Computed values

compound & case & theory & remark & result \\
\hline
gaseous Mo(CO)6⁻ & doublet, anion of: hexacarbonylmolybdenum & ωB97X-D3(BJ) & - & center-to-ligand d$_{min}$(Mo–C) 1.968 Å; maximum Mo–C distance (central atom to ligand) 2.347 Å; narrowest C–Mo–C angle 79 degrees; θ$_{max}$(C–Mo–C) 175 degrees \\
gaseous MoCp(allyl) & name: (allyl)(cyclopentadienyl)molybdenum & ωB97X-D3(BJ) & a ground state's spin is unsure & center-to-ligand d$_{min}$(Mo–C) 2.095 Å; maximum Mo–C distance (central atom to ligand) 2.352 Å; Cp-Mo-allyl angle 148 degrees \\
gaseous Mo(CO)4(NMe3) & name: tetracarbonyl(trimethylamine)molybdenum & ωB97X-D3(BJ) & - & center-to-ligand d$_{min}$(Mo–C) 1.921 Å; maximum Mo–C distance (central atom to ligand) 2.039 Å; d(Mo–N) 2.313 Å; narrowest C–Mo–C angle 86 degrees; θ$_{max}$(C–Mo–C) 170 degrees; smallest C–Mo–N valence angle 94 degrees \\
gaseous MoCp2Br2⁺ & doublet, cation of: dibromobis(cyclopentadienyl)molybdenum & ωB97X-D3(BJ) & - & center-to-ligand d$_{min}$(Mo–C) 2.314 Å; maximum Mo–C distance (central atom to ligand) 2.365 Å; distance from central Mo to ligand Br 2.498 Å; angle between two Mo–Br bonds 88 degrees; θ(Br-Mo-Cp) 106 degrees; cyclopentadienyl–molybdenum–cyclopentadienyl angle 135 degrees \\
gaseous MoCp2(OH)2⁺ & doublet, cation of: bis(cyclopentadienyl)dihydroxomolybdenum & ωB97X-D3(BJ) & - & center-to-ligand d$_{min}$(Mo–C) 2.313 Å; maximum Mo–C distance (central atom to ligand) 2.384 Å; distance from central Mo to ligand O 1.953 Å; cyclopentadienyl–molybdenum–cyclopentadienyl angle 134 degrees; narrowest Cp-Mo-O angle 104 degrees; maximum Cp_cent–Mo–O angle 109 degrees \\
gaseous Mo(CO)5(N2) & - & PBE0-D3(BJ) & - & d$_{min}$(Mo-C), central atom to ligand 1.993 Å; longest Mo–C coordination distance at the Mo center 2.049 Å; distance from the central Mo to the ligand N atom 2.138 Å; IAO atomic charge at the Mo center 0.22 e; Q$_{Bader}$ of the central Mo 1.34 e \\
gaseous Mo(CO)5⁺ & doublet, cation of: pentacarbonylmolybdenum & ωB97X-D3(BJ) & - & center-to-ligand d$_{min}$(Mo–C) 2.010 Å; maximum Mo–C distance (central atom to ligand) 2.119 Å; narrowest C–Mo–C angle 85 degrees; θ$_{max}$(C–Mo–C) 179 degrees \\
gaseous Mo(iPrCp)2⁻ & doublet, anion of: bis(isopropylcyclopentadienyl)molybdenum & ωB97X-D3(BJ) & - & center-to-ligand d$_{min}$(Mo–C) 2.247 Å; maximum Mo–C distance (central atom to ligand) 2.253 Å; iPrCp-Mo-iPrCp angle 177 degrees \\
gaseous MoCp(OMe)2 & name: (cyclopentadienyl)dimethoxomolybdenum & ωB97X-D3(BJ) & - & center-to-ligand d$_{min}$(Mo–C) 2.264 Å; maximum Mo–C distance (central atom to ligand) 2.303 Å; distance from central Mo to ligand O 1.884 Å; narrowest Cp-Mo-O angle 122 degrees; maximum Cp_cent–Mo–O angle 125 degrees; angle between two Mo–O bonds 112 degrees \\
gaseous Mo(EtCp)(NO)⁺ & doublet, cation of: (ethylcyclopentadienyl)(nitrosyl)molybdenum & ωB97X-D3(BJ) & - & center-to-ligand d$_{min}$(Mo–C) 2.213 Å; maximum Mo–C distance (central atom to ligand) 2.322 Å; d(Mo–N) 1.802 Å; EtCp-Mo-N angle 122 degrees \\
gaseous Mo(CO)4(N2) & name: tetracarbonyl(dinitrogen)molybdenum & ωB97X-D3(BJ) & - & center-to-ligand d$_{min}$(Mo–C) 1.926 Å; maximum Mo–C distance (central atom to ligand) 2.051 Å; distance from central Mo to ligand N 2.171 Å; narrowest C–Mo–C angle 88 degrees; θ$_{max}$(C–Mo–C) 174 degrees; smallest C–Mo–N valence angle 92 degrees \\
gaseous Mo(EtCp)(CO)(NO)⁺ & doublet, cation of: carbonyl(ethylcyclopentadienyl)(nitrosyl)molybdenum & ωB97X-D3(BJ) & - & center-to-ligand d$_{min}$(Mo–C) 2.106 Å; maximum Mo–C distance (central atom to ligand) 2.321 Å; d(Mo–N) 1.799 Å; C-Mo-EtCp angle 124 degrees; carbon–molybdenum–nitrogen angle 92 degrees; EtCp-Mo-N angle 124 degrees \\